Crystal  Symmetry  System  Method  Remark  Result
gaseous Ru(EtCp)Et(CO)2  -  name: dicarbonyl(ethyl)(ethylcyclopentadienyl)ruthenium  B2GP-PLYP-D3(BJ)//ωB97X-D3(BJ)  not checked against measurements; an electronic state is unsure  first vertical ionization energy 8.23 eV
α-Al2O3(0001) (hydroxylated, bridging OH: 15.3 nm⁻²)  -  band of the O-H stretch of OH bonded to two Al (the lower in wavenumber of 2 such; 3 modes per cell) at the reacting site before the step O-H* + MoF6 → O-MoF5* + HF, supercell cross-section 1.4 nm²  GGA-PBEsol  not checked against measurements; rough, from few k-points  in-plane infrared intensity Ix + Iy per cell 80 km/mol
clean β-Ga2O3(010)  -  ligand transfer O* + MoF6 → O-MoF5* + F*, which hands F to a top Ga atom (originally bonded to 3 O), 1.37 nm^2 surface supercell  r2SCAN+rVV10  not checked against measurements; a surface atom is also pulled from its site; the surface is metastable, as it has a lower form  pre-reaction adsorption energy, negative for a bound state -3.11 eV
gaseous Ru(EtCp)Me(CO)2  -  name: dicarbonyl(ethylcyclopentadienyl)(methyl)ruthenium  binary-encounter-Bethe (BEB) theory on Hartree-Fock orbitals with an ωB97M-V threshold  not checked against measurements; Hartree-Fock's electronic state may differ from DFT's  total electron-impact ionization cross section at 70 eV 28.0 Å²; total electron-impact ionization cross section at 100 eV 27.8 Å²; total electron-impact ionization cross section at 200 eV 22.7 Å²; total electron-impact ionization cross section at 500 eV 13.6 Å²; total electron-impact ionization cross section at 1000 eV 8.32 Å²
amorphous 1:2:1 indium-gallium-zinc oxide  -  In atom (neighbours O at 2.06, 2.15, 2.15 and 2.35 Å; H at 1.86 Å; nearest metal Ga at 2.92 Å; 1.86 Å from the defect) at an O vacancy holding one H (charge 0; as H on metal; the missing O was bonded to 2 In and 1 Ga; nearest metals Zn at 1.7 Å, Ga at 1.9 Å, In at 2.4 Å, In at 2.5 Å and In at 3.8 Å)  HSE06 on r2SCAN geometries  a learned potential made the glass; it may ionize in a larger cell; this form is never the stable one in HSE06  s-channel spin population in the atom's projector augmented-wave sphere 0.071 electrons; l = 1 projected spin population in the atom's PAW augmentation sphere 0.048 electrons; d-orbital spin population in the atom's PAW sphere 0.007 electrons
NH3 adsorbed on Ir(111)-(2×2)-O with 0.25 ML O in fcc hollows  -  0.98 intact molecules per nm²  r2SCAN+rVV10  -  shortest N_ads–Ir_surf bond distance 2.13 Å; largest Δr(N–H) upon adsorption 0.005 Å
amorphous In-Ga mixed oxide with a molar In-to-Ga ratio of 1:2  -  O atom (bonded to 1 In and 2 Ga; 3.24 Å from the defect) at interstitial H (charge +1; as a hydroxyl; nearest metals Ga at 2.5 Å, Ga at 2.5 Å, Ga at 2.7 Å, Ga at 3.3 Å and Ga at 3.5 Å)  r²SCAN  such values missed their lab check; a learned potential made the glass  ¹⁷O C_Q 5.23 MHz; EFG asymmetry parameter η 0.17
interstitial hydrogen near the interface between SiO2 and Si(111)  -  2.5 Å into the Si from interface 2, bonded to 2 Si at charge +1, bonded to 1 Si at charge -1  TASK  one site in one model; a metastable level in HSE06; the same calculation in HSE06 missed its lab check  +1/0 trap level above the silicon valence band edge 0.61 eV; 0/-1 trap level above the silicon valence band edge 0.64 eV
aqueous oxidation of the Si-Si bond of SiH(OSiH3)2-SiH3 (a cluster model of silicon's native oxide) by peracetic acid  -  3 additional explicit water molecules, 1 M etchant, stepwise oxidation  PBE0-D3(BJ)/SMD//B3LYP-D4  this method missed its lab check  activation free energy at 25 °C (largest rise from the reactants or any earlier minimum) 72.0 kJ/mol; log10 of the Eyring rate constant per bond (s⁻¹) at 25 °C and 1 M etchant 0.2
hydroxylated m-ZrO2(-111) slab carrying 4.5 bridging OH per nm²  -  bis(ethylcyclopentadienyl)ruthenium adsorbed on a full inhibitor layer of butylphosphonic acid (bound by BuPO3H2 + OH* → PC4H10O3* + H2O; 4.5 per nm²), simulation cell cross-section 1.33 nm²  transition-state theory on HSE06-D3(BJ)//r2SCAN+rVV10  not checked against measurements; the reference layer relaxed to a lower form; with estimated vibrations  Arrhenius desorption activation energy of the intact molecule at 250 °C 0.67 eV; log10 k_des (k_des in s⁻¹) for desorption of the intact molecule at 150 °C 10.2; log10 k_des (k_des in s⁻¹) for desorption of the intact molecule at 250 °C 11.8; log10 k_des (k_des in s⁻¹) for desorption of the intact molecule at 350 °C 12.8
the gas-phase reaction Sn(NiPr2)4 → SnH(NiPr2)3 + iPrN=CMe2  -  -  PBE0-D3(BJ)  not checked against measurements  reaction enthalpy at 298 K 26.9 kJ/mol; reaction entropy ΔSr (298 K, 1 bar) 243 J/(mol K)
Co(CH2CHCH2) on the mixed cobalt/silicon-terminated CoSi (100) surface  -  -  rev-vdW-DF2  -  smallest bond length between Co of the adsorbate and Si of the surface 2.16 Å; shortest bond from adsorbate Co to surface Co 2.52 Å; smallest bond length between C of the adsorbate and Co of the surface 2.29 Å; d_max(Co-C) within the adsorbate 2.07 Å; d_max(C-H) within the adsorbate 1.11 Å; d_max(C-C) within the adsorbate 1.43 Å
V2AlC MAX phase  No. 194  crystal structure from r2SCAN  HSE  -  vF (Fermi-surface average) 4.87 ×10⁵ m/s
Si4O5N2/Si(001) stack  -  N atom (bonded to 3 Si at 1.74 to 1.79 Å; 2.6 Å from the defect's centre; 0.3 Å into the amorphous Si4O5N2 from the interface) at an O vacancy (charge 0; 2.7 Å into the amorphous Si4O5N2 from the interface) in a stack  r2SCAN ΔSCF on HSE06 geometries  atoms' shifts narrowly missed their lab check; one small model of the interface  ΔEB(N 1s) relative to the same atom in the defect-free system 0.05 eV
oxygen-deficient Al-doped rutile TiO2 (4 Ti-site Al and 2 O vacancies in 16 f.u.)  -  lowest-energy config. found, stress = 0, SG C2/m, ideal rutile axes a ≤ b  DFT-LDA  the same calculation in PBEsol on the r2SCAN+rVV10 structure missed its lab check  high-frequency dielectric constant along a 5.23; ion-clamped dielectric constant along b 5.19; high-frequency relative permittivity parallel to the c axis 6.48
As in place of one N atom in the top plane of the TiN(100) surface  -  structural relaxation displaces arsenic from the site  RPBE on rescaled rev-vdW-DF2 geometries  the same calculation in rev-vdW-DF2 missed its lab check on pure metals; reference state: run without spin, though it may be magnetic  E_seg (vs. equivalent site 4.3 Å deep, negative when this site is preferred) -5.19 eV